DFT results

According to HSE06 ΔSCF on r2SCAN+rVV10 geometries, a surface Hf atom (bonded to 6 O, and to C of the adsorbate; 1.6 Å below the adsorbate-free surface's top heavy atom) beside intact adsorbed RuCp2 on OH-terminated m-HfO2(-111) (terminal OH: 2.3 nm⁻², bridging OH: 2.3 nm⁻²) (coverage 0.76 × 10¹⁴ cm⁻²) (remark: its lab check passed, but had no case like this; less sure, as electrons probably drifted into a level that the hole pulls down; less sure for a transition metal in a compound) has a core-level Hf 4f7/2 binding-energy shift (relative to the substrate's own line) of 0.29 eV.